Computed values

Crystal; Space group; Functional; Result
Ba2Cu3O6; Fmmm; r²SCAN; "nearest neighbours (Cu–O) 1.83 Å; nearest neighbours (Ba–O) 2.72 Å"
Ti2VAg; P4/mmm; r²SCAN; "nearest neighbours (Ti–V) 2.67 Å; nearest neighbours (Ti–Ag) 2.88 Å"